a Si dangling bond (backed by two Si and one O) with added F near the interface of La-doped HfO2/SiO2 on Si(001), 0.4 Å into the Si from interface 4, the lower (001) face of Si against SiO2 by r2SCAN meta-GGA (remark: one site in one model; the site was built around H, so may be tight; a lower structure may be missing; not checked against measurements) -> F binding energy for a Fermi level at the top of the Si valence band, measured from interstitial F lying 6.6 Å into the Si (positive means bound) 3.11 eV, fluorine binding energy relative to its interstitial position 6.6 Å into the silicon (Fermi energy at the centre of the Si band gap, positive if favourable) 3.49 eV, binding energy relative to interstitial F at a depth of 6.6 Å in the Si (positive if bound) with the Fermi level at the Si conduction band minimum 3.56 eV